Calculated properties

[r²SCAN+rVV10] Fm-3m PbSe (100)/Fm-3m KF (100) interface: ideal work of separation = 0.287 J/m2, minimum distance across the interface d_min = 2.48 angstrom, interfacial dipole = 1.31 eV
[r²SCAN+rVV10] R-3m NaLuS2 (0001)/P6_3/mmc WSe2 (0001) interface: ideal work of separation = 0.288 J/m2, minimum distance across the interface d_min = 2.87 angstrom, interfacial dipole = -0.964 eV
[r²SCAN+rVV10] R-3m Bi3Se4 (0001)/P6_3mc ZnS (0001)B [4H polytype] interface, fit 2 (remark: this method failed a lab check: work of separation): ideal work of separation = 0.248 J/m2
[r²SCAN+rVV10] I4/mmm Dy2O2Te (103)/P4mm BaTiO3 (110) interface: ideal work of separation = 1.48 J/m2, minimum distance across the interface d_min = 2.01 angstrom, interfacial dipole = 0.317 eV
[r²SCAN+rVV10] P6_3/mmc NbSe2 (0001)/P6/mmm NbB2 (0001) interface, fit 3: ideal work of separation = 2.59 J/m2, minimum distance across the interface d_min = 2.55 angstrom, contact potential difference Φ(NbSe2) − Φ(NbB2) = 1.20 eV
[r²SCAN+rVV10] P-42m AgIn5Se8 (001)/F-43m InP (100) interface: ideal work of separation = 0.874 J/m2, minimum distance across the interface d_min = 2.40 angstrom, interfacial dipole = -0.429 eV
[r²SCAN+rVV10] Fm-3m Au(110) on Amm2 La4O4Se3(110) (remark: this method failed a lab check: work of separation): ideal work of separation = 1.20 J/m2
[r²SCAN+rVV10] Cmcm CaSO4 (001)/R-3m Ge4As2Te7 (0001) interface, fit 2: ideal work of separation = 0.248 J/m2, minimum distance across the interface d_min = 3.17 angstrom, interfacial dipole = -0.0539 eV
[r²SCAN+rVV10] I4/mmm In(101) on P6/mmm TaB2(10-11): ideal work of separation = 1.62 J/m2, minimum distance across the interface d_min = 2.44 angstrom, contact potential difference Φ(In) − Φ(TaB2) = -0.490 eV
[r²SCAN+rVV10] P21/m PbTi3O7(001) on Fd-3m Ag2MoO4(111): ideal work of separation = 1.17 J/m2, minimum distance across the interface d_min = 1.87 angstrom, interfacial dipole = 0.0595 eV
[r²SCAN+rVV10] brookite-type TiO2 (110) covered by Ni (001) (remark: this method failed a lab check: a work of adhesion's change between two substrates): ideal work of separation = 1.56 J/m2, effective work of adhesion min(W_sep, 2γ_metal) = 1.56 J/m2, wetting angle = 118 deg; vs measured: Ni on TiO2: work of adhesion 1.76 J/m² (liquid metal, sessile drop)
[r²SCAN+rVV10] P6/mmm YSi2 (11-20)/Pnma Sr3GeO (100) interface (remark: this method failed a lab check: work of separation): ideal work of separation = 0.877 J/m2
[r²SCAN+rVV10] P4mm BaTiO3 (110)/Fm-3m Mg2Si (111) interface, fit 2: ideal work of separation = 0.976 J/m2, minimum distance across the interface d_min = 1.94 angstrom, interfacial dipole = 0.329 eV
[r²SCAN+rVV10] P-6m2 MoP (10-11)/P2_1/m MoTe2 (001) interface: ideal work of separation = 1.20 J/m2, minimum distance across the interface d_min = 2.64 angstrom, contact potential difference Φ(MoP) − Φ(MoTe2) = -0.521 eV
[r²SCAN+rVV10] Pmn2_1 Cu2ZnSiS4 (010)/F-43m BeSe (111)A interface: ideal work of separation = 0.641 J/m2, minimum distance across the interface d_min = 2.17 angstrom, interfacial dipole = -0.182 eV
[r²SCAN+rVV10] P6_3/mmc InGaO3 (0001)/P-6m2 GaSe (0001) interface: ideal work of separation = 0.273 J/m2, minimum distance across the interface d_min = 3.13 angstrom, interfacial dipole = -0.667 eV